Calculated properties

| crystal | symmetry | functional | result |
|---|---|---|---|
| MgPd14Ag | Amm2, no. 38 | r2SCAN | magnetisation 0.19 T; spin polarisation at Fermi level -57 % |
| Ni5Ir3 | Cmmm | r2SCAN | magnetisation 0.33 T; spin polarisation at Fermi level -12 % |
| Sc12Pt6In | Im-3, no. 204 | r2SCAN | magnetisation 0.040 T; spin polarisation at Fermi level -37 % |
| Tl2IrBr2F4 | C2/m, no. 12 | r2SCAN+rVV10 | magnetisation 0.063 T |
| Sr3CaIr8 | R3m | r2SCAN | magnetisation 0.096 T; spin polarisation at Fermi level 5 % |
| Y6Rh2Ag | Immm | r2SCAN | magnetisation 0.035 T; spin polarisation at Fermi level -5 % |
| Tl2CrUSe4 | P2/m | r2SCAN+rVV10 | magnetisation 0.33 T; spin polarisation at Fermi level 87 % |
| CaEuNBr | R3m | r2SCAN | magnetisation 0.95 T |
| NaAmMo2O8 | I-4 | r2SCAN | magnetisation 0.44 T |
| VW3Se8 | P-6m2 | r2SCAN+rVV10 | magnetisation 0.046 T; spin polarisation at Fermi level -46 % |
| Ce3Ni2Sn7 | Cmmm | r2SCAN | magnetisation 0.032 T; spin polarisation at Fermi level 14 % |
| Cs2Zn3RhF12 | R-3m, no. 166 | r2SCAN | magnetisation 0.037 T; spin polarisation at Fermi level -67 % |
| Cs2KPu3O12 | R-3m, no. 166 | r2SCAN+U | magnetisation 0.035 T |
| AlV4S8 | F-43m | r2SCAN | magnetisation 0.26 T; spin polarisation at Fermi level -100 % |
| Ag3Co2Cl8 | C2/m, no. 12 | r2SCAN+U | magnetisation 0.19 T; spin polarisation at Fermi level 67 % |
| C32H28Cl4CuN6O2 | P-1, no. 2 | r2SCAN+rVV10 | magnetisation 0.015 T |
| PuSe2Cl4 | P-1, no. 2 | r2SCAN+rVV10 | magnetisation 0.24 T; spin polarisation at Fermi level 76 % |
| Zr3TaFe8 | R3m, no. 160 | r2SCAN | magnetisation 0.98 T; spin polarisation at Fermi level 9 % |
| CsCeMo2O8 | P-3m1, no. 164 | r2SCAN+U | magnetisation 0.043 T |
| La2HfFe9 | R-3m, no. 166 | r2SCAN | magnetisation 1.25 T; spin polarisation at Fermi level -46 % |
| Tl3Pb2Br8 | C2/m | r2SCAN+rVV10 | magnetisation 0.025 T; spin polarisation at Fermi level -58 % |
| Rb3LiPu2O6 | C2/m, no. 12 | r2SCAN | magnetisation 0.45 T |
| KZn(O2)Cl3 | P21/c, no. 14 | r2SCAN+rVV10 | magnetisation 0.13 T |
| Rb3La2NpTe6 | C2/m, no. 12 | r2SCAN+rVV10 | magnetisation 0.097 T |
| Ta5Nb2Fe | Pbam | r2SCAN | magnetisation 0.020 T; spin polarisation at Fermi level -3 % |
| TiFe3Rh4 | P4/mmm, no. 123 | r2SCAN | magnetisation 1.40 T; spin polarisation at Fermi level -74 % |
| BaEuAl4O8 | Imm2, no. 44 | r2SCAN | magnetisation 0.42 T |
| C12H8Br2N4Ni | Pnnm | r2SCAN+rVV10 | magnetisation 0.067 T |
| Tl3MnSe4 | I-43m | r2SCAN+rVV10 | magnetisation 0.10 T; spin polarisation at Fermi level 100 % |
| LaMnSe3 | Pnma, no. 62 | r2SCAN | magnetisation 0.40 T; spin polarisation at Fermi level 99 % |
| Ni13Ga2 | P-1, no. 2 | r2SCAN | magnetisation 0.49 T; spin polarisation at Fermi level -62 % |
| TlGdMo2O8 | P-3m1, no. 164 | r2SCAN | magnetisation 0.34 T |